Calculated properties

α-cristobalite SiO2(101) with 4.9 Q³ silanols/nm², Sb atom (in C4H10O2Sb; bonded to 2 O, and to O of the surface) of the adsorbed product of the step O-H* + Sb(OEt)3 → O-Sb(OEt)2* + EtOH, at a coverage of 0.61/nm² by HSE06 ΔSCF on r2SCAN+rVV10 geometries (remark: not checked against measurements; the product may have lower forms; less sure, as electrons probably drifted into a level that the hole pulls down) -> core-level Sb 3d5/2 binding-energy shift (relative to Sb bonded to 3 O in gaseous Sb(OEt)3) 0.24 eV